compound	symmetry	case	functional	result
SnSi3C2Ge2	Fmm2	-	HSE	density of states within about 0.4 eV of the Fermi level 0.215 states/eV per atom
In$_3$Te$_4$	P$\bar{4}$3m, cubic	-	r²SCAN	density of states within about 0.4 eV of the Fermi level 0.527 states/eV per atom
W$_3$GeSi$_5$	Fmm2, orthorhombic	Nb substitutional on W (next to 3 Ge and 7 Si), 16.7% Nb-doped	r2SCAN+rVV10	density of states within about 0.4 eV of the Fermi level 0.204 states/eV per atom
MoN	P31c, trigonal	Zr substitutional on Mo (site 1 of 2), substituted fraction x = 1/16	r²SCAN	density of states within about 0.4 eV of the Fermi level 0.414 states/eV per atom
Cr$_3$WNb$_4$N$_4$	Amm2, orthorhombic	neutral Nb monovacancy (site 2 of 3), 24-atom host supercell	BEEF-vdW	density of states within about 0.4 eV of the Fermi level 0.447 states/eV per atom
Ti5Si4	P41212	Hf substituting for Ti (14-fold site), 1 in 20	GGA-PBEsol	density of states within about 0.4 eV of the Fermi level 0.624 states/eV per atom
NiPtBa$_2$	R3m, rhombohedral	neutral interstitial H, 28-atom host supercell	GGA-PBEsol	density of states within about 0.4 eV of the Fermi level 0.857 states/eV per atom; spin polarisation near the Fermi level -1.21 %; net spin moment of the cell 0.884 μB; largest spin moment on one atom 0.151 μB
Mo$_3$TiS$_6$Se$_2$	Pmm2, orthorhombic	neutral antisite S on the Se sublattice, 24-atom host supercell	r²SCAN	density of states within about 0.4 eV of the Fermi level 0.316 states/eV per atom
GaPt$_8$	I4/mmm, tetragonal	Ag substitutional on Pt (next to 2 Ga and 10 Pt), substituted fraction x = 1/24	GGA-PBEsol	density of states within about 0.4 eV of the Fermi level 0.929 states/eV per atom
CaFeB	P4/nmm	neutral B interstitial, 24-atom cell	SCAN+rVV10	density of states within about 0.4 eV of the Fermi level 0.522 states/eV per atom; spin polarisation near the Fermi level -33.49 %; net spin moment of the cell 11.28 μB; largest spin moment on one atom 1.768 μB
Au7Al5	C2/m	-	DFT-LDA	density of states within about 0.4 eV of the Fermi level 0.276 states/eV per atom
D03 Fe3Ga	Fm-3m	Ni substituting for Ga, 25% Ni	HSEsol	density of states within about 0.4 eV of the Fermi level 0.352 states/eV per atom; spin polarisation near the Fermi level -35.34 %; net spin moment of the cell 35.93 μB; largest spin moment on one atom 3.168 μB
W$_2$Nb$_2$S$_5$Se$_3$	P1, triclinic	Sb substitutional on Se (site 3 of 3), substituted fraction x = 1/6	rVV10	density of states within about 0.4 eV of the Fermi level 0.591 states/eV per atom
ZrHfCTe	P6$_3$mc, hexagonal	-	HSEsol	density of states within about 0.4 eV of the Fermi level 0.218 states/eV per atom
Rh$_3$Sc$_2$Y	P4/mmm, tetragonal	neutral antisite Sc on the Y sublattice, 24-atom host supercell	optPBE-vdW	density of states within about 0.4 eV of the Fermi level 0.476 states/eV per atom
PtIr$_5$W$_2$	Amm2, orthorhombic	Ag substitutional on Ir (site 2 of 3), substituted fraction x = 1/20	HSE	density of states within about 0.4 eV of the Fermi level 0.489 states/eV per atom
V$_4$NbZr	F$\bar{4}$3m, cubic	Hf substitutional on Zr, substituted fraction x = 1/4	GGA-PBEsol	density of states within about 0.4 eV of the Fermi level 1.506 states/eV per atom
Sc$_2$PBi	R$\bar{3}$m, rhombohedral	-	vdW-DF-cx	density of states within about 0.4 eV of the Fermi level 0.394 states/eV per atom
V$_2$CS$_2$	P$\bar{3}$m1, trigonal	neutral C monovacancy, 35-atom host supercell	r²SCAN	density of states within about 0.4 eV of the Fermi level 0.456 states/eV per atom
Ag$_3$Au	C2/m, monoclinic	-	r²SCAN	density of states within about 0.4 eV of the Fermi level 0.257 states/eV per atom
Au$_4$SrSb	F$\bar{4}$3m, cubic	neutral antisite Sb on the Au sublattice, 24-atom host supercell	OFR2	density of states within about 0.4 eV of the Fermi level 0.281 states/eV per atom
Rh$_2$SrB$_2$N	I4/mmm, tetragonal	neutral B monovacancy, 30-atom host supercell	TM	density of states within about 0.4 eV of the Fermi level 0.521 states/eV per atom
orthorhombic CuSrO$_2$	-	Sc substitutional on Sr, substituted fraction x = 1/8	r2SCAN+SOC	density of states within about 0.4 eV of the Fermi level 0.219 states/eV per atom
V15Pt	Pm-3m	neutral Pt-on-V antisite (site 1 of 4), 32-atom cell	rMS-RPBEl	density of states within about 0.4 eV of the Fermi level 1.213 states/eV per atom
C54 TiSi2	Fddd	W substituting for Si, 1 in 24	HSE	density of states within about 0.4 eV of the Fermi level 0.321 states/eV per atom
AlZnCoRh	F$\bar{4}$3m, cubic	neutral Al monovacancy, 32-atom host supercell	HSE	density of states within about 0.4 eV of the Fermi level 0.354 states/eV per atom; spin polarisation near the Fermi level -21.82 %; net spin moment of the cell 10.65 μB; largest spin moment on one atom 1.948 μB
Sn$_2$Co	I4/mcm, tetragonal	Ru substitutional on Co, substituted fraction x = 1/8	r²SCAN	density of states within about 0.4 eV of the Fermi level 0.516 states/eV per atom
Al$_{10}$CuPtW$_4$	Fmmm, orthorhombic	Ge substitutional on Al (next to 6 Al, 1 Cu, 1 Pt and 4 W), substituted fraction x = 1/20	BEEF-vdW	density of states within about 0.4 eV of the Fermi level 0.318 states/eV per atom
CeNiGa6	P4/mmm	neutral Ni-on-Ga antisite (next to 5 Ga), 32-atom cell	GGA-PBEsol	density of states within about 0.4 eV of the Fermi level 1.326 states/eV per atom
In$_9$AgNi$_5$	P31m, trigonal	Cd substitutional on In (next to 1 Ag, 6 In and 4 Ni), 11.1% Cd-doped	WC	density of states within about 0.4 eV of the Fermi level 0.346 states/eV per atom
NbW3S4Te4	Pm	Sc substituting for W (next to 1 S), 1 in 6	HSE	density of states within about 0.4 eV of the Fermi level 0.370 states/eV per atom
VAl5	P6322	-	r²SCAN	density of states within about 0.4 eV of the Fermi level 0.450 states/eV per atom; spin polarisation near the Fermi level -44.93 %; largest spin moment on one atom 0.868 μB